Calculated properties

compound & symmetry & case & method & net magnetic moment μ [μB/atom] \\
\hline
La3Mn3Al2C2 & P-4m2 & at 4 GPa & DFT-r2SCAN & 0.93 \\
ErGa2 & P6/mmm & -0.5% biaxial strain in the (10-10) plane & DFT-PBEsol & 0.83 \\
Ni3Cu3InSn & Pmm2 & - & DFT-r2SCAN & 0.09 \\
Sn2ZrMo2S10 & P-3m1 & - & rVV10 & 0.02 \\
CdMnS2 & Cm & +1.2% uniaxial strain along [100] & DFT-PBE & 0.00 \\
Mn3Co3S8 & R-3m & +2.4% biaxial strain in the (0001) plane, other dimensions held & BLYP & 0.44 \\
Fe2Pt3Co3 & P4mm & +1.6% biaxial strain in the (001) plane & DFT-PBEsol & 1.46 \\
FePtNi & P3m1 & -0.8% biaxial strain in the (11-20) plane & DFT-PBEsol & 1.24 \\